{"formula": "TaFeCo", "sg": "Imma", "case": "(211) surface", "xc": "DFT (r2SCAN)", "E_surf [J/m²]": 2.85}